Crystal & Symmetry & Functional & Formation energy from the elements [eV atom⁻¹] \\
\hline
C15H10BrHgI2N3O & P21/m & r2SCAN+rVV10 & -0.06 \\
HfPt$_{12}$Sn$_3$ & P4/mmm, tetragonal & r2SCAN & -0.59 \\
Li$_2$CaNpF$_8$ & C2, monoclinic & r2SCAN+U & -3.80 \\
Ag$_4$Zn$_6$F$_{19}$ & C2, monoclinic & r2SCAN & -2.02 \\
InGaIrO6 & P-31c & r2SCAN & -1.37 \\
Tl$_4$SeS$_2$ & Cmcm, orthorhombic & r2SCAN+rVV10 & -0.36 \\
La$_3$MgPt$_2$AuIn$_2$ & Amm2, orthorhombic & r2SCAN & -0.98 \\
HfMn$_2$Al$_5$ & I4/mmm, tetragonal & r2SCAN & -0.39 \\
CePaMoO$_6$ & P-31c, trigonal & r2SCAN+U & -3.24 \\
RbCoBr$_2$F & P2$_1$/m, monoclinic & r2SCAN+U+rVV10 & -1.66 \\
La$_{12}$Co$_6$Cu & Im-3, cubic & r2SCAN & 0.02 \\
YHfRh & Imma, orthorhombic & r2SCAN & -0.59 \\